First-principles data

Q: What does DFT-PBEsol give for a (001)-oriented surface of cubic CrSi (chromium monosilicide) (P213) (film 4.5 angstroms in thickness) (remark: doubtful)?
A: The nearest-neighbor distance averaged over all atoms is 2.239 Å, the z_max − z_min of the slab's atomic positions is 2.733 Å and the shortest interatomic distance is 2.146 Å.

Q: What does DFT-PBE give for an ultrathin sheet of Sc2Sb2Se3STe2?
A: The nearest-neighbor distance averaged over all atoms is 2.751 Å, the vertical height h between the lowest and highest atoms is 6.819 Å, the cell parameter a is 4.060 Å, the lattice parameter b is 7.031 Å, the avg. distance from Se to its 3 NNs is 2.745 Å and the avg. distance from S to its 3 NNs is 2.529 Å.

Task: estimate the DFT-PBEsol result for a (110)-oriented tetragonal VNbO4 surface (I41md) (film 7.0 angstroms in thickness).
Answer: nearest-neighbor distance averaged over all atoms 1.881 Å, z_max − z_min of the slab's atomic positions 6.676 Å and shortest interatomic distance 1.823 Å

Q: What does DFT-PBE give for a (10-10)-oriented hexagonal cadmium telluride surface (film 4.0 angstroms in thickness)?
A: The nearest-neighbor distance averaged over all atoms is 2.803 Å, the z_max − z_min of the slab's atomic positions is 2.100 Å and the shortest interatomic distance is 2.803 Å.